formula	space group	case	theory	remark	ΔEf [eV per atom]
Ba4Hg3Ga	Pmm2	-	PET-OMat-S (machine-learned potential)	-	-0.43
ZnCdC2N4	R-3m	1 + 1 superlattice	rVV10	-	-0.03
FeIr2Co	P4/mmm	-	r2SCAN+rVV10	doubtful	0.02
CrWNi6	P4/mmm	superlattice period 1 + 1	LAK	doubtful: it includes the strain energy of another functional's geometry	0.28